Calculated properties

At the GGA-PBEsol level, Er2PdAg (P4/mmm) shows a ρ of 10.53 g cm⁻³, an average nearest-neighbour interatomic distance of 3.018 Å, an a-axis length of 3.500 Å, a cell parameter along the c axis of 7.067 Å and a mean Er-site bond distance (CN = 14) of 3.243 Å.
According to HSE06, Ag1 O1 Se1 Y1 (P4/nmm) has a ρ of 6.636 g cm⁻³, an average nearest-neighbour interatomic distance of 2.511 Å, an a-axis length of 3.947 Å, a cell parameter along the c axis of 9.371 Å and a mean Ag-site bond distance (CN = 8) of 2.783 Å.
At the r²SCAN level, Ca2CuO4 (I4/mmm) shows a ρ of 4.253 g cm⁻³, an average nearest-neighbour interatomic distance of 1.991 Å, an a-axis length of 3.743 Å, a cell parameter along the c axis of 11.57 Å and a mean Ca-site bond distance (CN = 9) of 2.537 Å.
According to r²SCAN, N4 Nb2 V1 Zr1 (Pmm2) has a ρ of 7.584 g cm⁻³, an average nearest-neighbour interatomic distance of 2.172 Å, an a-axis length of 2.977 Å, a b lattice parameter of 5.469 Å, a cell parameter along the c axis of 5.164 Å and a mean V-site bond distance (CN = 6) of 2.158 Å.
At the r²SCAN level, Al2 B1 In1 Sb4 (P3m1) shows a ρ of 4.938 g cm⁻³, an average nearest-neighbour interatomic distance of 2.554 Å, an a-axis length of 4.261 Å, a cell parameter along the c axis of 14.26 Å and an average distance from the Sb site to its first coordination shell of 2.612 Å.
According to r²SCAN, cotunnite-type CaCl2 (Pnma) has a ρ of 2.646 g cm⁻³, an average nearest-neighbour interatomic distance of 2.822 Å, an a-axis length of 7.225 Å, a b lattice parameter of 4.413 Å, a cell parameter along the c axis of 8.736 Å and an average nearest-neighbor distance around Cl (CN = 3) of 2.863 Å. In experiments on CaCl2 (Pnnm), the density is 2.1 g/cm³ (298 K).
According to r²SCAN, Cd1 Pb3 S2 Se2 (Pmm2) has a ρ of 7.505 g cm⁻³, an average nearest-neighbour interatomic distance of 2.914 Å, an a-axis length of 4.198 Å, a b lattice parameter of 5.980 Å, a cell parameter along the c axis of 8.428 Å and a mean Cd-site bond distance (CN = 6) of 2.901 Å.
At the r²SCAN level, Co6 Lu1 Ti4 Zr1 (I4/mmm) shows a ρ of 7.735 g cm⁻³, an average nearest-neighbour interatomic distance of 2.615 Å, an a-axis length of 4.330 Å, a cell parameter along the c axis of 18.58 Å and a mean Zr-site bond distance (CN = 14) of 2.931 Å.
At the r²SCAN level, In2Al2Sb3As (R3m) shows a ρ of 4.921 g cm⁻³, an average nearest-neighbour interatomic distance of 2.636 Å, an a-axis length of 4.424 Å, a cell parameter along the c axis of 43.23 Å and a mean Sb-site bond distance (CN = 4) of 2.733 Å.
According to r²SCAN, Hf1 O1 Sc2 W1 (P4/mmm) has a ρ of 9.377 g cm⁻³, an average nearest-neighbour interatomic distance of 2.342 Å, an a-axis length of 4.282 Å and a mean W-site bond distance (CN = 12) of 3.085 Å.
At the r²SCAN level, defect stannite ZnGa2Se4 shows a ρ of 5.138 g cm⁻³, an average nearest-neighbour interatomic distance of 2.433 Å, an a-axis length of 5.463 Å, a cell parameter along the c axis of 11.28 Å and a mean Ga-site bond distance (CN = 4) of 2.429 Å. Experimentally, ZnGa2Se4 (defect chalcopyrite, I-4) has a density of 5.21 g/cm³ (structure uncertain).
At the r²SCAN level, Nb2 O12 Sc5 (C2/m) shows a ρ of 4.553 g cm⁻³, an average nearest-neighbour interatomic distance of 2.045 Å, an a-axis length of 11.64 Å, a b lattice parameter of 5.621 Å, a cell parameter along the c axis of 7.037 Å and a conventional unit cell angle β of 107.3 °.
According to r²SCAN, Ta1 V2 (I4/mmm) has a ρ of 10.51 g cm⁻³, an average nearest-neighbour interatomic distance of 2.624 Å, an a-axis length of 3.076 Å, a cell parameter along the c axis of 9.444 Å and a mean Ta-site bond distance (CN = 14) of 2.886 Å.
According to r²SCAN, Br1 Pb4 Sb1 Se2 (I4/mmm) has a ρ of 7.806 g cm⁻³, an average nearest-neighbour interatomic distance of 3.104 Å, an a-axis length of 6.320 Å, a cell parameter along the c axis of 12.66 Å and an average nearest-neighbor distance around Pb (CN = 6) of 3.163 Å.
According to GGA-PBEsol, Cd6 S3 Se1 Te2 (C2/m) has a ρ of 6.790 g cm⁻³, an average nearest-neighbour interatomic distance of 2.732 Å, an a-axis length of 13.37 Å, a b lattice parameter of 3.942 Å, a cell parameter along the c axis of 11.34 Å and a conventional unit cell angle β of 115.2 °.
According to r²SCAN, Al1 C1 La3 (Pm-3m) has a ρ of 5.323 g cm⁻³, an average nearest-neighbour interatomic distance of 2.826 Å, an a-axis length of 5.219 Å and a mean La-site bond distance (CN = 2) of 2.610 Å.
According to HSE06, ordered K0.25Rb0.75AgSe (I4mm) has a ρ of 5.122 g cm⁻³, an average nearest-neighbour interatomic distance of 3.017 Å, an a-axis length of 6.543 Å, a cell parameter along the c axis of 15.79 Å, an average nearest-neighbor distance around K (CN = 9) of 3.451 Å and an average nearest-neighbor distance around Rb (CN = 9) of 3.515 Å.
According to GGA-PBEsol, Cu1 Y1 (P63/mmc) has a ρ of 5.821 g cm⁻³, an average nearest-neighbour interatomic distance of 2.620 Å, an a-axis length of 4.662 Å, a cell parameter along the c axis of 4.622 Å and a mean Cu-site bond distance (CN = 8) of 2.774 Å.
At the r2SCAN+rVV10 level, W4Se3STe4 (Pm) shows a ρ of 9.168 g cm⁻³, an average nearest-neighbour interatomic distance of 2.569 Å, an a-axis length of 5.890 Å, a b lattice parameter of 3.401 Å, a cell parameter along the c axis of 13.84 Å and a conventional unit cell angle β of 98.17 °.
At the r²SCAN level, Al3 Pt1 Ta2 (P3m1) shows a ρ of 10.74 g cm⁻³, an average nearest-neighbour interatomic distance of 2.733 Å, an a-axis length of 2.903 Å, a cell parameter along the c axis of 13.51 Å and a mean Ta-site bond distance (CN = 12) of 2.931 Å.
At the GGA-PBEsol level, Ni2 Sb1 Sn1 (R-3m) shows a ρ of 8.601 g cm⁻³, an average nearest-neighbour interatomic distance of 2.588 Å, an a-axis length of 3.859 Å, a cell parameter along the c axis of 16.07 Å and a mean Ni-site bond distance (CN = 6) of 2.600 Å.
At the GGA-PBEsol level, Co3 Mo1 (I4/mmm) shows a ρ of 10.08 g cm⁻³, an average nearest-neighbour interatomic distance of 2.513 Å, an a-axis length of 3.556 Å, a cell parameter along the c axis of 7.103 Å and a mean Co-site bond distance (CN = 12) of 2.513 Å.
According to r²SCAN, ordered CuAl0.5In0.5Se2 (I-4) has a ρ of 5.265 g cm⁻³, an average nearest-neighbour interatomic distance of 2.440 Å, an a-axis length of 5.697 Å, a cell parameter along the c axis of 11.36 Å and a mean In-site bond distance (CN = 4) of 2.607 Å.
At the r²SCAN level, Al2 In3 N4 Sb1 (R3m) shows a ρ of 5.798 g cm⁻³, an average nearest-neighbour interatomic distance of 2.090 Å, an a-axis length of 3.283 Å, a cell parameter along the c axis of 53.05 Å and a mean N-site bond distance (CN = 4) of 2.051 Å.
At the r²SCAN level, S1 Se2 Sn6 Te3 (C2) (remark: doubtful: the cells may differ in a second way, such as a distortion that only some of them made, so their differences needn't come from the stated change) shows a ρ of 5.896 g cm⁻³ and an average nearest-neighbour interatomic distance of 2.871 Å.
According to r²SCAN, C1 Hf1 Zr1 (Pmn21) has a ρ of 9.294 g cm⁻³, an average nearest-neighbour interatomic distance of 2.288 Å, an a-axis length of 3.382 Å, a b lattice parameter of 5.458 Å, a cell parameter along the c axis of 5.454 Å and a mean Zr-site bond distance (CN = 3) of 2.325 Å.
According to HSE06+D3, ordered GaTe0.5S0.5 (C2/m) has a ρ of 4.622 g cm⁻³, an average nearest-neighbour interatomic distance of 2.422 Å, an a-axis length of 16.94 Å, a b lattice parameter of 3.850 Å, a cell parameter along the c axis of 6.604 Å and a conventional unit cell angle β of 93.67 °.
At the r²SCAN level, ordered Hg0.25Cd0.25Zn0.5Se (Pmm2) shows a ρ of 6.112 g cm⁻³, an average nearest-neighbour interatomic distance of 2.537 Å, an a-axis length of 4.151 Å, a b lattice parameter of 4.155 Å, a cell parameter along the c axis of 11.96 Å and a mean Hg-site bond distance (CN = 4) of 2.659 Å.
According to r²SCAN, TaRu3Al2 (P4/mmm) has a ρ of 10.51 g cm⁻³, an average nearest-neighbour interatomic distance of 2.623 Å, an a-axis length of 3.071 Å, a cell parameter along the c axis of 9.012 Å and a mean Al-site bond distance (CN = 14) of 2.803 Å.
At the r²SCAN level, Au1 Ni4 Ti1 (F-43m) shows a ρ of 10.86 g cm⁻³, an average nearest-neighbour interatomic distance of 2.484 Å, an a-axis length of 6.644 Å and a mean Ti-site bond distance (CN = 16) of 2.785 Å.
According to r²SCAN, LaAuAs (I41md) has a ρ of 9.438 g cm⁻³, an average nearest-neighbour interatomic distance of 2.792 Å, an a-axis length of 4.338 Å, a cell parameter along the c axis of 15.36 Å and a mean Au-site bond distance (CN = 3) of 2.533 Å.
According to r²SCAN, Ba1 Ge1 Sn1 Zn2 (I4mm) has a ρ of 6.416 g cm⁻³, an average nearest-neighbour interatomic distance of 2.841 Å, an a-axis length of 4.679 Å, a cell parameter along the c axis of 10.86 Å and a mean Ge-site bond distance (CN = 5) of 2.672 Å.